Simulation summary

We ran HSE06 hybrid DFT on the Cl_S defect (next to 2 Nb and 1 W) in a sheet of NbWS2Te2 (1 of 12 replaced) (remark: doubtful: the cells may differ in a second way, such as a distortion that only some of them made, so their differences needn't come from the stated change) and found that its electronic density of states near the Fermi level (within about 0.4 eV) is 0.264 states/eV per atom.
When the ScNiGa2(010) surface [Cmcm, no. 63] (9.5 Å thick layer) is calculated with r2SCAN meta-GGA, the average nearest-neighbor distance ⟨dNN⟩ is 2.500 Å, the vertical distance between the film's topmost and bottommost nuclei is 7.620 Å and the shortest interatomic distance is 2.436 Å.
When the ScTe2(100) surface [Immm, no. 71] (11.7 Å thick layer) is calculated with GGA-PBEsol, the calculated E_gap is 0.00 eV.
We ran TM on the K2MnI5(100) surface [I4mm, no. 107] (8.3 Å thick layer) (remark: doubtful: it includes the strain energy of another functional's geometry) and found that its specific surface energy is 0.10 J m⁻².